With DFT-PBEsol, we obtain for BeCaSi (No. 187) a coherence length without defects of 1422 nm, a product of λ and the phonons' mean square energy of 555 meV², a London penetration depth without defects of 64 nm and a logarithmic mean energy of the phonons that couple of 28.6 meV.